{"formula": "SC16 GaAs", "sg": "Pa-3", "case": "-4.5% uniaxial strain along [111], other dimensions held", "xc": "N12", "energy relative to the unstrained structure [meV atom⁻¹]": 18.61, "uniaxial stress σ (positive in tension) [GPa]": -6.254}